formula & space group & functional & result \\
\hline
KMgBe2F8 & P-1 & r²SCAN & energy above hull 62 meV/atom; cohesive energy 4.64 eV/atom; density 2.64 g/cm³ \\
TiCo3Ir2Al2 & P-4m2, No. 115 & r²SCAN & mean Bader charge (Ti) 1.51 e; mean Bader charge (Co) -0.16 e; mean Bader charge (Ir) -2.56 e; mean Bader charge (Al) 2.05 e \\